crystal; symmetry; case; functional; remark; result
cubic BAs; F-43m; Si on As's site next to Si on B's site, in its lowest form at each charge; HSE06; not checked against measurements; "change in defect formation energy at -1.5% volumetric strain under hydrostatic deformation, charge state 0 159 meV; change in defect formation energy at +1.5% volumetric strain under hydrostatic deformation, charge state 0 -154 meV; strain-induced change in formation energy of the defect in charge state 0, most favourable orientation, (001) biaxial strain of -2% 323 meV; strain-induced change in formation energy of the defect in charge state 0, most favourable orientation, (001) biaxial strain of +2% -313 meV; strain-induced shift in formation energy for the lowest-energy defect orientation, uniaxial stress along [110], -1% strain, q = 0 75 meV; strain-induced shift in formation energy for the lowest-energy defect orientation, uniaxial stress along [110], +1% strain, q = 0 -81 meV"
monoclinic hafnium oxide; P2_1/c; Sr–Al complex (SrHf–AlHf), lowest-energy configuration for each charge state; HSE06; not checked against measurements; "hydrostatic strain-induced shift in formation energy for charge state q = -3 at ΔV/V = -1.5%, with E_F at the valence band maximum 228 meV; hydrostatic strain-induced shift in formation energy for charge state q = -3 at ΔV/V = +1.5%, with E_F at the valence band maximum -186 meV; E_form(ε_biax = -2%) − E_form(ε_biax = 0), (001) plane, q = -3, E_F = E_V 447 meV; E_form(ε_biax = +2%) − E_form(ε_biax = 0), (001) plane, q = -3, E_F = E_V -388 meV; ΔE^f (q = -3, E_F = E_v, σ ∥ [100], ε = -1%) 184 meV; ΔE^f (q = -3, E_F = E_v, σ ∥ [100], ε = +1%) -186 meV"
tetragonal rutile tin dioxide; -; In–F complex (InSn–FO), lowest-energy configuration for each charge state; HSE06; "the supercell may bias an open shell's anisotropy; not checked against measurements"; "hydrostatic strain-induced shift in formation energy for charge state q = +1 at ΔV/V = -1.5%, with E_F at the valence band maximum 110 meV; hydrostatic strain-induced shift in formation energy for charge state q = +1 at ΔV/V = +1.5%, with E_F at the valence band maximum -111 meV; E_form(ε_biax = -2%) − E_form(ε_biax = 0), (001) plane, q = +1, E_F = E_V 139 meV; E_form(ε_biax = +2%) − E_form(ε_biax = 0), (001) plane, q = +1, E_F = E_V -161 meV; ΔE^f (q = +1, E_F = E_v, σ ∥ [100], ε = -1%) 12 meV; ΔE^f (q = +1, E_F = E_v, σ ∥ [100], ε = +1%) -21 meV"
monoclinic zirconia; P2_1/c; Nb–F complex (NbZr–FO), lowest-energy configuration for each charge state; HSE06; "the pair may not be bound; not checked against measurements"; "hydrostatic strain-induced shift in formation energy for charge state q = +2 at ΔV/V = -1.5%, with E_F at the valence band maximum -67 meV; hydrostatic strain-induced shift in formation energy for charge state q = +2 at ΔV/V = +1.5%, with E_F at the valence band maximum 28 meV; E_form(ε_biax = -2%) − E_form(ε_biax = 0), (001) plane, q = +2, E_F = E_V -380 meV; E_form(ε_biax = +2%) − E_form(ε_biax = 0), (001) plane, q = +2, E_F = E_V 195 meV; ΔE^f (q = +2, E_F = E_v, σ ∥ [100], ε = -1%) -89 meV; ΔE^f (q = +2, E_F = E_v, σ ∥ [100], ε = +1%) 82 meV"
germanium (Ge); -; H–Sb complex (H(i)–Sb(Ge)), lowest-energy configuration for each charge state; HSE06; -; "change in defect formation energy at -1.5% volumetric strain under hydrostatic deformation, charge state 0 102 meV; change in defect formation energy at +1.5% volumetric strain under hydrostatic deformation, charge state 0 -100 meV; strain-induced change in formation energy of the defect in charge state 0, most favourable orientation, (001) biaxial strain of -2% 173 meV; strain-induced change in formation energy of the defect in charge state 0, most favourable orientation, (001) biaxial strain of +2% -178 meV; strain-induced shift in formation energy for the lowest-energy defect orientation, uniaxial stress along [110], -1% strain, q = 0 32 meV; strain-induced shift in formation energy for the lowest-energy defect orientation, uniaxial stress along [110], +1% strain, q = 0 -55 meV"
HfZrO4; Pc; Al on Hf's site next to Ta on Hf's site, an ordered alloy, in its lowest form at each charge; HSE06; "the supercell may bias an open shell's anisotropy; not checked against measurements"; "hydrostatic strain-induced shift in formation energy for charge state q = +1 at ΔV/V = -1.5%, with E_F at the valence band maximum -128 meV; hydrostatic strain-induced shift in formation energy for charge state q = +1 at ΔV/V = +1.5%, with E_F at the valence band maximum 98 meV; E_form(ε_biax = -2%) − E_form(ε_biax = 0), (001) plane, q = +1, E_F = E_V -305 meV; E_form(ε_biax = +2%) − E_form(ε_biax = 0), (001) plane, q = +1, E_F = E_V 89 meV; ΔE^f (q = +1, E_F = E_v, σ ∥ [100], ε = -1%) -5 meV; ΔE^f (q = +1, E_F = E_v, σ ∥ [100], ε = +1%) -21 meV"
cubic yttrium oxide; -; O–Ge complex (O(i)–Ge(Y)), lowest-energy configuration for each charge state; HSE06; "the supercell may bias an open shell's anisotropy; not checked against measurements"; "hydrostatic strain-induced shift in formation energy for charge state q = +2 at ΔV/V = -1.5%, with E_F at the valence band maximum -38 meV; hydrostatic strain-induced shift in formation energy for charge state q = +2 at ΔV/V = +1.5%, with E_F at the valence band maximum 29 meV; E_f(ε) − E_f(0) for charge state q = +2 with E_F at the VBM, biaxial strain ε = -2% in the (001) plane, most favorable orientation -109 meV; E_f(ε) − E_f(0) for charge state q = +2 with E_F at the VBM, biaxial strain ε = +2% in the (001) plane, most favorable orientation 88 meV; formation energy at -1% strain under [110] uniaxial stress relative to the unstrained crystal, charge state +2, energetically most favourable orientation, Fermi level at the valence band maximum -31 meV; formation energy at +1% strain under [110] uniaxial stress relative to the unstrained crystal, charge state +2, energetically most favourable orientation, Fermi level at the valence band maximum -24 meV"
wurtzite ZnO; P63mc; Pt on Zn's site, in its lowest form at each charge; HSE06; "the spin is unsure; not checked against measurements"; "change in defect formation energy at -1.5% volumetric strain under hydrostatic deformation, charge state 0 116 meV; change in defect formation energy at +1.5% volumetric strain under hydrostatic deformation, charge state 0 -122 meV; change in defect formation energy at -2% biaxial strain in the (001) plane for charge state 0 405 meV; change in defect formation energy at +2% biaxial strain in the (001) plane for charge state 0 -408 meV; strain-induced shift in formation energy for the lowest-energy defect orientation, uniaxial stress along [100], -1% strain, q = 0 30 meV; strain-induced shift in formation energy for the lowest-energy defect orientation, uniaxial stress along [100], +1% strain, q = 0 -107 meV"